Ca3WO6 in P21/c by r²SCAN → energy of formation -3.1 eV/atom; vs measured: formation enthalpy -2930.5 kJ/mol (298 K)
orthorhombic La₃AlO₆ in Cmc2₁, No. 36 by an estimate of Ce³⁺'s light (r2SCAN+U ΔSCF and a learned potential's force constants, scaled to measurement) → estimated energy of Ce³⁺'s 5d-4f emission 2.52 eV